Computed values

According to r2SCAN+rVV10, the etch step (*Si)3Si• + BCl3(g) → (*Si)3SiCl + BCl2(g) (the dangling bond taking Cl from BCl3) on (111) surface of silicon with every outermost atom terminated by a single hydrogen atom (1.15 nm² cell) has a ZPE correction to the transition-state energy relative to the separated reactants of -0.03 eV and a zero-point energy correction to the reaction energy from separated reactants to separated products of -0.04 eV.
At the r2SCAN+rVV10 level, the reaction Si-O + H2S → Si-SH + H-O of one molecule with one Si-O bond in methylated silica glass (SiCOH) with three Si atoms for every two methyl groups (simulation cell Si₂₇C₁₈O₄₅H₅₄) (at one 1.63 Å bond picked for a low transition state, with the attacked Si bonded to 3 O and 1 C, and the leaving O to 2 Si at an angle of 140° to the bond) (remark: the glass is a bond-switching model; rough, as the saddle's unstable mode wasn't resolved) shows a ZPE(TS) − ZPE(free gas) − ZPE(empty glass) of 0.11 eV.